First-principles data

Q: What does r2SCAN+U give for CuCd$_{2}$O$_{3}$ (copper cadmium oxide) (space group #71)?
A: The net magnetization is 0.00 Bohr magnetons per atom.

Q: What does r2SCAN+U give for Y$_{2}$AgNiO$_{5}$ (yttrium silver nickel oxide) (space group #143) (remark: the magnetic order is undecided)?
A: The net magnetization is 0.11 Bohr magnetons per atom.

Task: estimate the r2SCAN+U result for FeCr$_{3}$O$_{6}$ (iron chromium oxide) (space group #146).
Answer: enthalpy of formation -2.20 eV per atom

Q: What does r2SCAN give for BaVAg$_{6}$ intermetallic (space group #129)?
A: The net magnetization is 0.00 Bohr magnetons per atom.

Q: What does r2SCAN give for layered hexagonal MgMoN$_{2}$?
A: The elastic shear modulus is 202 GPa and the Young's modulus of elasticity is 483 GPa.

Q: What does r2SCAN give for BaCo$_{4}$Pt$_{2}$ intermetallic (space group #136)?
A: The largest atomic magnetic moment is 2.07 μ_B, the net magnetization is 0.83 T, the magnitude of the spin polarisation of the Fermi-level density of states is 44 % and the min(E$_{non}$-FM) − E$_{FM}$ is 20 meV per magnetic atom.

Task: estimate the r2SCAN result for the (0001) surface of Mo2C (space group P-31m).
Answer: work function 5.10 eV
In experiments on Mo2C (phase not stated), the work function is 4.74 eV.

Task: estimate the PBEsol result for TiMo$_{6}$S$_{8}$ (titanium molybdenum sulfide) (space group #148) (remark: the magnetic order is undecided).
Answer: largest atomic magnetic moment 0.58 μ_B, net magnetization 0.02 T, magnitude of the spin polarisation of the Fermi-level density of states 34 % and min(E$_{non}$-FM) − E$_{FM}$ 0.0 meV per magnetic atom